Calculated properties

compound; space group; system; functional; remark; result
tetragonal MgSn₂ZnO₄; #123; -; DFT-PBE; doubtful: it includes the strain energy of another functional's geometry; enthalpy of mixing ΔH_mix from the Pm-3m end members Mg₃ZnO₄ and Sn₃ZnO₄ 155.9 meV/atom
rhombohedral Zn₂SSe; #160; -; revTPSS; -; "calculated widest gap in the density of states around E_F 1.604 eV; calculated HOMO-LUMO energy gap ΔE_HL 1.604 eV"
orthorhombic OsRuB₄(110); #25; thickness t = 4.9 Å; DFT-PBEsol; -; surface formation energy 2.5 J/m²
cubic Te (tellurium); #221; -; DFT-PBE; -; density of electronic states g(E) within roughly 0.4 eV on either side of the Fermi level 0.574 states/eV per atom
tetragonal Li₂ClF(110); #123; thickness t = 11.9 Å; DFT-PBEsol; doubtful: the cells may differ in a second way, such as a distortion that only some of them made, so their differences needn't come from the stated change; conduction band minimum below the vacuum level 1.2 eV
rhombohedral YCl (yttrium monochloride); #166; atomically thin sheet, 2-layer slab; r2SCAN+D3(BJ); -; work function φ 4.6 eV
rhombohedral Zr₃N₂; #167; -; revPBE; -; density of electronic states g(E) within roughly 0.2 eV on either side of the Fermi level 0.410 states/eV per atom
CsLuS2; R-3m; (11-20) surface, 8.1 Å film; RPBE; -; E_vac − E_VBM 4.1 eV
V3GeN; Cmcm; O substituting for N, 1 in 6; DFT-r2SCAN; -; density of electronic states g(E) within roughly 0.4 eV on either side of the Fermi level 0.708 states/eV per atom
rhombohedral SrHfNi₂Sb₂; #160; neutral Ni antisite on the Hf site, relative to the pure elements, supercell of 24 atoms; PET-OMat-S (machine-learned potential); -; E_form 2.6 eV
tetragonal Zn₅S₄Se; #82; neutral vacant Zn site (next to 3 S and 1 Se), 30 atoms per supercell; WC; doubtful: the moment doesn't fit the electron count, so bands are partly filled on this k-mesh; "net magnetic moment of the simulation cell (spin only) 0.933 μB; highest spin moment of any atom 0.118 μB"
vacancy-ordered double perovskite Rb2TeCl6; Fm-3m; (111) surface, 12.2 Å film; DFT (LDA); -; calculated direct gap E_g,dir 2.731 eV